compound, space group, case, method, remark, result
Ni5Nb, #65, -, HSE03, "doubtful: the average over energy may be far from the value at the Fermi level itself, and can even change the other way", DOS within ~0.2 eV of EF 0.523 states/eV per atom
SnTa2, #194, lattice parameters set to Ta2Al values, LDA, -, DOS within ~0.2 eV of EF 0.723 states/eV per atom
AgPdHf2, #225, -, r2SCAN, -, DOS within ~0.2 eV of EF 1.062 states/eV per atom; ⟨vF⟩ 3.869 10⁵ m/s
3R-NbSe2, #160, -, HSE12s, -, DOS within ~0.2 eV of EF 0.770 states/eV per atom; ⟨vF⟩ 2.767 10⁵ m/s